Simulation summary

When a Cl atom (bonded to Zr; accepting an H bond from O; one of 4 alike) of intact adsorbed ZrCl4 on silylated SiO2 (α-cristobalite, (101) face) with 2.4 –OSi(CH₃)₃ and 2.4 residual OH per nm² (coverage 0.61 per nm²) is calculated with r²SCAN+rVV10 (remark: one of several forms of this termination), the bond length Cl-Zr is 2.42 Å, the hydrogen-bond length from H to its acceptor (accepted from O) is 2.52 Å and the height above the adsorbate-free surface's top heavy atom is -1.3 Å. We ran HSE06 (partly with r²SCAN force constants) + T-matrix and Boltzmann transport on the point defect Nb_Ga in rhombohedral ZnInGaO4 (R3m) (ordered model, charge +2, no free-carrier scattering, 1e20 defects/cm³) (remark: the same calculation in r2SCAN missed its lab check on dopants that give free carriers; the defect's scattering is probably a little low; the real, disordered material conducts heat much less well) and found that its mean phonon-defect scattering rate (0.5 THz) is 0.011 ns⁻¹, its mean phonon-defect scattering rate (1 THz) is 0.17 ns⁻¹, its mean phonon-defect scattering rate (1.5 THz) is 0.89 ns⁻¹, its mean phonon-defect scattering rate (2 THz) is 3.3 ns⁻¹, its mean phonon-defect scattering rate (3 THz) is 41 ns⁻¹ and its mean phonon-defect scattering rate (4 THz) is 55 ns⁻¹.